Simulation summary

Within r2SCAN, SrZnOS (Cmc21) (at 300 K) is found to have a third- to second-order force ratio F3/F2 in percent at classical thermal displacements of 21, a percent of heat-carrying phonon scattering due to four-phonon processes of 7 and a percentage contribution of tunneling to thermal conductivity of 2.

Electrons as charge carriers in rock-salt lead selenide (Fm-3m, #225) was studied in HSE06 + spin-orbit coupling, where its S (300 K, doping 1e+18 cm⁻³) equals -244 μV/K, its S (300 K, doping 1e+19 cm⁻³) equals -110 μV/K and its S (300 K, doping 1e+20 cm⁻³) equals -46 μV/K.